Q: What does PBEsol give for Ag4Au3 [No. 71] (+1.5% strain applied along the [100] axis)?
A: The calculated band gap is 0.0 eV.